Simulation summary

[ωB97M-V//ωB97X-D3(BJ)] gas-phase ligand exchange MoHCp(CO)3 + Al(CH3)3 → Mo(CH3)Cp(CO)3 + AlH(CH3)2 (remark: not checked against measurements): reaction enthalpy at 298 K = 82.6 kJ/mol, Gibbs energy of reaction at 100 °C and 1 bar = 84.8 kJ/mol, Gibbs energy of reaction at 200 °C and 1 bar = 85.1 kJ/mol, Gibbs energy of reaction at 300 °C and 1 bar = 85.2 kJ/mol, Gibbs energy of reaction at 400 °C and 1 bar = 85.3 kJ/mol
[CCSD(T)//ωB97X-D3(BJ)] gas-phase reaction PtH(CH3)(CO)2 + H2 → PtH2(CO)2 + CH4 (remark: the same calculation in ωB97M-V missed its lab check on transition metals' reaction enthalpies): reaction enthalpy at 298 K = -61.1 kJ/mol